1. Sm3Au3Bi4 (space group No. 220): r2SCAN+rVV10 electric field gradient Vzz at Au -0.33 ×10²¹ V/m², quadrupole asymmetry parameter for gold 0.00, unsigned quadrupole coupling constant (QCC) of Au 4.34 MHz, highest pure quadrupole resonance frequency of gold 2.17 MHz
2. La2PtGa3 (space group No. 69): DFT (r2SCAN) electric field gradient Vzz at Pt 50.7 ×10²¹ V/m², quadrupole asymmetry parameter for platinum 0.04
3. CuAuSn3 (space group No. 2): DFT (r2SCAN) electric field gradient Vzz at Au -6.11 ×10²¹ V/m², quadrupole asymmetry parameter for gold 0.23
4. Na3Li3HgCl8 (space group No. 166): DFT (r2SCAN) electric field gradient Vzz at Li -0.013 ×10²¹ V/m², quadrupole asymmetry parameter for lithium 0.05